Calculated properties

Compound & Symmetry & System & Functional & Remark & Result & measured \\
\hline
Fr3RbCu4 & Pmmm & - & DFT (PBEsol) & - & volume 35.9 Å³/atom & - \\
tetragonal Ga5IrU & #123 & +1% [100] uniaxial strain & SevenNet-0 (machine-learned potential) & - & lowest optical phonon at the zone centre (negative if imaginary) 70.41 cm⁻¹ & - \\
TaRh2 & Cmmm & - & DFT (r2SCAN) & - & density of states within about 0.2 eV of the Fermi level 0.453 states/eV per atom & - \\
orthorhombic C2NZr3 & #71 & - & PET-OMAD-S (machine-learned potential) & - & volume 12.4 Å³/atom & - \\
triclinic As4O7Se & #2 & - & r²SCAN+D3(BJ) & - & mean electron effective mass 1.20 m_e & - \\
trigonal MoNb2ReSe8 & #156 & fixed Nb2MoReS8 cell & hybrid DFT (HSE06) & - & largest spin moment on one atom 0.592 μB & - \\
orthorhombic lead dioxide (PbO2) & #62 & - & WC & - & density of states within about 0.4 eV of the Fermi level 0.567 states/eV per atom & - \\
trigonal Ag2CrO2 & #164 & spiral magnetic structure, 120° turn angle & hybrid DFT (HSE06) & - & calculated band gap 0.00 eV & - \\
monoclinic Mg5S2Te4Zn & #8 & - & DFT (PBEsol) & - & mean electron effective mass 0.19 m_e & - \\
PtSnMoTe6 & P3m1 & - & rev-vdW-DF2 & - & density of states within about 0.2 eV of the Fermi level 0.750 states/eV per atom & - \\
Sr2La2NiW2O12 & R-3m & - & PET-OMat-S (machine-learned potential) & - & volume 13.1 Å³/atom & - \\
hexagonal tricopper antimonide (Cu3Sb) & #194 & - & DFT (r2SCAN) & - & formation energy 0.08 eV/atom & Cu3Sb (phase not stated): formation enthalpy -2.5 kcal/mol (298 K) \\
Cu2ZnSnS4 & Pmn21 & - & DFT (PBEsol) & - & median energy of the optical transitions 3.700 eV & - \\
orthorhombic CsF5KMoO & #44 & (010)-plane biaxial strain: -1% & DFT (PBEsol) & - & volume 19.1 Å³/atom & - \\
orthorhombic Ni2Si3W & #26 & - & DFT (r2SCAN) & - & volume 12.8 Å³/atom & - \\
ZrNbGa & I4/mmm & +2% uniaxial strain along [110] & PET-OMAD-S (machine-learned potential) & - & energy relative to the unstrained cell 4.551 meV/atom; uniaxial stress, positive in tension 3.852 GPa & - \\
tetragonal AlAu2GaY & #129 & (001)-plane biaxial strain: +0.8% & DFT (PBEsol) & - & density of states within about 0.2 eV of the Fermi level 0.476 states/eV per atom; mean in-plane stress, positive in tension 0.769 GPa & - \\
Zr5Te4 & I4/m & +3% uniaxial strain along [100] & r²SCAN+rVV10 & - & density of states within about 0.2 eV of the Fermi level 0.610 states/eV per atom & - \\
hexagonal CeHI2 & #194 & - & r²SCAN-L & - & net magnetic moment 0.25 μB/atom & - \\
tetragonal AlAuGeSe4 & #82 & - & DFT (r2SCAN) & - & mean electron effective mass 0.16 m_e & - \\
rhombohedral CoNi3TaZr & #160 & - & DFT (PBEsol) & - & density of states within about 0.4 eV of the Fermi level 1.141 states/eV per atom & - \\
rhombohedral Mg3Pb4S3Se4 & #160 & - & PET-OMAD-S (machine-learned potential) & without LO-TO splitting & highest zone-center phonon frequency 301 cm-1 & - \\
orthorhombic Cr2Pd3Pt3 & #69 & collinear AFM, moments changing sign from one (001) plane to the next & DFT (r2SCAN) & doubtful: it includes the strain energy of another functional's geometry & energy relative to the ferromagnetic start 50.85 meV per Cr atom & - \\
AlB2-type chromium diboride & - & (0001)-plane biaxial strain: +3% & BEEF-vdW & - & net magnetic moment 0.54 μB/atom & - \\
rhombohedral Mg2N2Ni3Y3 & #166 & - & DFT (PBEsol) & - & volume 16.2 Å³/atom & - \\
tetragonal Al2CoFeIr2Zr2 & #115 & +1.5% [001] uniaxial strain & DFT (PBEsol) & - & density of states within about 0.2 eV of the Fermi level 0.316 states/eV per atom; spin polarisation near the Fermi level -5.99 %; largest spin moment on one atom 0.946 μB; energy relative to the unstrained cell 1.431 meV/atom; uniaxial stress, positive in tension 2.271 GPa & - \\
orthorhombic Si2Sn & #74 & - & optB86b-vdW & - & formation energy 0.30 eV/atom & - \\
cubic AgAlScZn & #216 & - & DFT (r2SCAN) & - & density of states within about 0.2 eV of the Fermi level 0.285 states/eV per atom; mean Fermi velocity 8.417 10⁵ m/s; shear modulus (Hill average) 38.44 GPa; Young's modulus (Hill average) 102.2 GPa; elastic constant C11 124.7 GPa; elastic constant C12 86.80 GPa & - \\
hexagonal BaKMo6Se6 & #174 & - & PET-OMAD-S (machine-learned potential) & without LO-TO splitting & highest zone-center phonon frequency 275 cm-1 & - \\
monoclinic CrH6Na3 & #12 & - & PET-OMat-S (machine-learned potential) & - & lowest optical phonon at the zone centre (negative if imaginary) 64.44 cm⁻¹ & - \\
ScI3 & P63/m & - & PBEsol+U & - & volume 40.6 Å³/atom & - \\
hexagonal IrNi5 & #189 & (0001)-plane biaxial strain: -0.75% & MACE-MPA-0 (machine-learned potential) & - & energy relative to the unstrained cell 1.951 meV/atom; mean in-plane stress, positive in tension -3.659 GPa & - \\